Simulation summary

At the ωB97M(2)//PBE0-D3(BJ) level, the gas-phase reaction WF6 + H2 → WHF5 + HF (remark: not checked against measurements) shows an enthalpy of reaction at 298 K of 157.8 kJ/mol.
At the PW6B95-D3(BJ)//ωB97X-D3(BJ) level, the gas-phase ligand exchange WOF4 + AlCl3 → WOClF3 + AlCl2F (remark: not checked against measurements) shows a ΔH<sub>rxn</sub> at 298 K of -1.2 kJ/mol.